Calculated properties

With PBEsol, we obtain for wurtzite ZnO with Be on 25% of the cation sites ((0001) film at -1% biaxial strain, one quasi-random Zn36Be12O48 cell, single domain) (remark: the same calculation in r2SCAN+rVV10 missed its lab check) an out-of-plane d33,f of a substrate-clamped film of 3.36 pm/V.

With optB88-vdW//r2SCAN+rVV10, we obtain for an inhibitor layer of 1-octanethiol (bound by OctSH → C8H17S* + ½ H2) on bare TiN(100) (1.78 nm² cell) (remark: r2SCAN+rVV10 missed its lab check on layers' densities and losses; the layer may not be full) a reaction energy per molecule for raising the grafting density from 5 to 5.6 nm⁻² of -1.95 eV.

With r2SCAN+rVV10, we obtain for a C atom (bonded to H and 2 C; one of 2 alike) of intact adsorbed thiophene on Cu(111) (clean surface) (adsorption density 1.14 nm⁻²) a d_C-H of 1.08 Å, a length of the shortest carbon–carbon bond of 1.37 Å, a length of the longest carbon–carbon bond of 1.42 Å and a Δz above the uppermost heavy atom of the adsorbate-free surface of 2.7 Å.

With a collision-limit estimate on ωB97M-V//PBE0-D3(BJ) with Lindemann falloff, we obtain for the gas-phase reaction CH3OH → CH3 + OH (remark: not checked against measurements) a log k upper limit (base 10, k in s⁻¹) at 300 °C and 100 Pa N2 of -20.1.

With r2SCAN + T-matrix and Boltzmann transport, we obtain for F on N's site in wurtzite GaN [P63mc] (charge +2, no free-carrier scattering, 1e20 defects/cm³) (remark: this method missed its lab check on dopants that give free carriers; the defect's scattering is probably a little low) an average phonon-defect scattering rate at 1 THz due to force-constant changes only of 0.058 ns⁻¹, an average phonon-defect scattering rate at 1.5 THz due to force-constant changes only of 0.35 ns⁻¹, an average phonon-defect scattering rate at 2 THz due to force-constant changes only of 1.5 ns⁻¹, an average phonon-defect scattering rate at 3 THz due to force-constant changes only of 43 ns⁻¹, an average phonon-defect scattering rate at 4 THz due to force-constant changes only of 83 ns⁻¹ and an average phonon-defect scattering rate at 6 THz due to force-constant changes only of 62 ns⁻¹.

With transition-state theory on ωB97M-V//r2SCAN+rVV10, we obtain for the reaction O-H* + InMe3 → O-InMe2* + CH4 (InMe3 = trimethylindium) at a full inhibitor layer of (dimethylamino)trimethylsilane (bound by SiMe3(NMe2) + H* → SiC3H9* + C2H7N; 2.8 per nm²) on OH-terminated amorphous SiO2 (4.1 OH nm⁻²) (supercell area 1.45 nm², p_gas = 10 Pa) (remark: not checked against measurements; one patch of a glass that a learned potential made; the slab has a lower form; with estimated vibrations) a log10 of the site-normalised net rate (s⁻¹) at 150 °C, parallel reactions not considered of -11.0, a log10 of the site-normalised net rate (s⁻¹) at 250 °C, parallel reactions not considered of -9.4 and a log10 of the site-normalised net rate (s⁻¹) at 350 °C, parallel reactions not considered of -8.3.

With r2SCAN, we obtain for an O atom (bonded to 3 In and 1 Zn; 2.75 Å from the defect) at interstitial H (charge -1; as H on metal; nearest metals In at 1.9 Å, In at 1.9 Å, In at 2.1 Å, In at 3.0 Å and In at 3.2 Å) in a-In-Zn-O (cation ratio In:Zn = 5:1) (remark: not checked against measurements; a learned potential made the glass; usually not the lowest form at this charge; without the cell's charged background, about 0.2 eV higher per unit of positive charge; with the core hole its sign may differ) an initial-state oxygen 1s core-electron binding energy minus its mean value in the film without defects of -0.05 eV and an initial-state O 1s core-level binding energy shift relative to the same atom in the defect-free structure of -0.02 eV.

Calculations on the gas-phase reaction SiHMe(OEt)2 → Si(OEt)2 + CH4 with r2SCAN-D4//PBE0-D3(BJ) (remark: the same calculation in ωB97M-V missed its lab check) yield a single-step barrier height in enthalpy at 298 K of 334.8 kJ/mol.

Calculations on the gas-phase reaction Sc(iPr)Cl2 → ScCl2 + iPr with a collision-limit estimate on PBE0-D3(BJ) (remark: not checked against measurements) yield a log10 of an upper bound on the high-pressure rate constant in s⁻¹ at 200 °C of -8.8, a log10 of an upper bound on the high-pressure rate constant in s⁻¹ at 300 °C of -4.0 and a log10 of an upper bound on the high-pressure rate constant in s⁻¹ at 400 °C of -0.6.

Calculations on the Br–Ru pair (neutral atoms, isolated) (most stable electronic state found within the spin-unrestricted approach) with scalar-relativistic r2SCAN yield a net number of unpaired spins at a separation of 0.7 Å of 1, a net number of unpaired spins at a separation of 0.8 Å of 1, a net number of unpaired spins at a separation of 0.9 Å of 1, a net number of unpaired spins at a separation of 1 Å of 3, a net number of unpaired spins at a separation of 1.1 Å of 3 and a net number of unpaired spins at a separation of 1.2 Å of 3.

With LAK ΔSCF on r2SCAN geometries, we obtain for a Ga atom (with a share of the trapped electrons; neighbours O at 1.90, 1.91 and 2.06 Å; nearest metal Zn at 2.50 Å; 1.68 Å from the defect) at an O vacancy (charge 0; the missing O was bonded to 2 Ga and 1 Zn; nearest metals Zn at 1.4 Å, Ga at 1.7 Å, Ga at 2.8 Å, Ga at 3.6 Å and In at 3.7 Å) in amorphous InGaZnO4 of low density (5.24 g/cm³) (remark: not checked against measurements; a learned potential made the glass) an EB(Ga 2p) − ⟨EB(Ga 2p, defect-free film)⟩ of -0.35 eV.

Calculations on the etch step *Hf + *NH2 + HI(g) → *Hf-I + NH3(g) (HI turning NH2 into NH3) on aminated monoclinic HfO2(001) surface carrying 3.8 μ-NH2 and 3.8 μ-OH groups per nm² (1.06 nm² surface cell) with r2SCAN+rVV10 (remark: not checked against measurements; the surface is metastable, as it has a lower form) yield an overall reaction energy, separated reactants to separated products of -0.21 eV, a ΔE (separated reactants → separated products, best site) of -0.38 eV and a reaction energy with products still adsorbed, relative to the separated reactants of -1.44 eV.

With RPBE//r2SCAN+rVV10, we obtain for the reaction PH3(g) → PH2* + H* (dissociative adsorption; PH2 goes to the Si atom and H to the As atom) at the two atoms of one dimer (bare Si and bare As) on 2×1 reconstruction of the clean Si(001) surface (2.36 nm² surface cell) (remark: not checked against measurements; the adsorbed state is at another site) a reactant adsorption energy (negative if bound) of -0.72 eV.

With HSE06 on r2SCAN geometries, we obtain for an O atom (neighbours Ga at 1.86 Å (which has 4 O), Zn at 1.96 Å (4 O), In at 2.15 Å (5 O), Zn at 2.29 Å (4 O); 2.83 Å from the defect) at an O vacancy (charge +2; the missing O was bonded to 1 In, 1 Ga and 2 Zn; nearest metals In at 2.2 Å, Zn at 2.6 Å, Zn at 2.8 Å, Ga at 2.9 Å and Zn at 3.0 Å) in non-crystalline In–Ga–Zn oxide with [In]:[Ga]:[Zn] = 5:1:6 (remark: such values missed their lab check; a learned potential made the glass; the structure isn't a minimum in HSE06) a nuclear quadrupole coupling constant C_Q of ¹⁷O of 4.78 MHz and a quadrupole asymmetry parameter η of 0.74.

Calculations on the gas-phase formation of IrH(acac)(CH3)(CO)2 from Ir(acac)(CO)2 and CH4 via oxidative addition (acac: acetylacetonate) with PW6B95-D3(BJ)//ωB97X-D3(BJ) (remark: the same calculation in ωB97M-V missed its lab check on transition metals' reaction enthalpies; a species has a lower, rearranged form) yield a ΔrH(298 K) of 71.2 kJ/mol.

With RPBE at r2SCAN's lattice, we obtain for the La_Al–H_i complex in alpha-Al2O3 (charge state +1, C1 symmetry) a H-O bond distance at the defect site of 0.993 Å and a H···O distance from the defect H atom to the nearest acceptor it points toward of 1.767 Å.